Simulation summary

Task: estimate the DFT-r2SCAN result for Ag replacing Au in Ga₃AuCa₄ (space group Pmm2) (on 1 of 4 sublattice sites).
Answer: substitution energy 1.11 eV

Q: What does DFT-HSE06 give for Ni replacing Al (4-fold site) in Al₃Pt₄Sr₂Si (space group C222) (on 1 of 9 sublattice sites) (remark: doubtful)?
A: The substitution energy is 1.33 eV.

Q: What does DFT-PBEsol give for Ga replacing Ge (site 3 of 3) in AgPt₃La₂Ge₄ (space group C222) (on 1 of 12 sublattice sites)?
A: The substitution energy is 0.16 eV.

Q: What does DFT-PBEsol give for Gd replacing Zr in tetragonal ZrO₂ (on 1 of 8 sublattice sites)?
A: The substitution energy is 2.38 eV.